formula; case; theory; remark; result
ferroelectric orthorhombic hafnium oxide; lanthanum on the hafnium site (La(Hf)), charge +2, spin 3/2, about C1 symmetry, nucleus: O with 3 Hf at 2.14 to 2.27 Å and 1 O at 2.29 Å, with the most spin; r2SCAN on HSE06 geometries; "a lower, rearranged state exists; the ground state is unsure; the defect's images may have set the spin's place; the electron may be partly the host's own"; "e²qQ/h for ¹⁷O -7.72 MHz; net unpaired spin inside the atomic Voronoi polyhedron 0.547 electrons"
amorphous SiO2 terminated with free OH groups at 1.4 per nm²; "etch step (*O)SiF3 + H2O(g) → *OH + SiF3(OH)(g) (H2O breaking the last Si-O back bond; once the site has reacted with 2 HF), at the Si that starts bonded to F at 1.56, F at 1.57, F at 1.58 and O at 1.59 Å, whose 1.59 Å bond breaks, 1.45 nm² cell"; HSE06-D3(BJ)//r2SCAN+rVV10; "r2SCAN+rVV10 missed its lab check on barriers; a higher saddle may lie on the way; one patch of a glass that a learned potential made; one site of one small amorphous model; the surface is metastable, as it has a lower form"; "E(TS) − E(adsorbed reactants) 1.05 eV; transition state energy E_TS referenced to the free reactants 0.53 eV; ΔE‡_rev (adsorbed products → TS) 0.99 eV"